Simulation summary

Rb2BaCr2O8 (R-3m) by r2SCAN+rVV10 => mass per unit volume 4.27 g/cm³, decomposition energy (negative if stable) -17 meV/atom, energy of cohesion 5.04 eV atom⁻¹
HfTa2W2C5 (P6_3/mmc, hexagonal) by r2SCAN => mass per unit volume 14.48 g/cm³, decomposition energy (negative if stable) 140 meV/atom, energy of cohesion 8.07 eV atom⁻¹, Fermi-level density of states 0.26 per eV per atom
NbRh2Be (P4/mmm, tetragonal) by r2SCAN => mass per unit volume 9.72 g/cm³, decomposition energy (negative if stable) 26 meV/atom, energy of cohesion 5.82 eV atom⁻¹, Fermi-level density of states 0.65 per eV per atom
Li9Mg3Ir4 (P-43m, cubic), NSP calculation by r2SCAN => mass per unit volume 6.59 g/cm³, energy of cohesion 3.08 eV atom⁻¹, Fermi-level density of states 0.34 per eV per atom
LiSrSb (P-62m, hexagonal) by PBE => mass per unit volume 4.19 g/cm³, decomposition energy (negative if stable) 27 meV/atom, energy of cohesion 2.91 eV atom⁻¹
ZnFeVO4 (Imma, orthorhombic) by r2SCAN+U => mass per unit volume 5.25 g/cm³, decomposition energy (negative if stable) -2 meV/atom
CaCuP (P6_3/mmc, hexagonal) by r2SCAN+rVV10 => mass per unit volume 4.11 g/cm³, decomposition energy (negative if stable) -125 meV/atom, energy of cohesion 4.30 eV atom⁻¹
FeMoO5 (P-1) by r2SCAN+U => mass per unit volume 4.13 g/cm³, decomposition energy (negative if stable) 172 meV/atom
LiLa2CoO6 (R-3, rhombohedral) by r2SCAN+U => mass per unit volume 6.54 g/cm³, decomposition energy (negative if stable) 47 meV/atom
YbScAs (P-62m) by r2SCAN => mass per unit volume 7.29 g/cm³, decomposition energy (negative if stable) 78 meV/atom, energy of cohesion 4.05 eV atom⁻¹, Fermi-level density of states 0.65 per eV per atom
Sr2MnGeO6 (Fm-3m, cubic) by r2SCAN+U => mass per unit volume 6.01 g/cm³, decomposition energy (negative if stable) 61 meV/atom
S2I (Pban, orthorhombic) by r2SCAN+D4 => mass per unit volume 2.61 g/cm³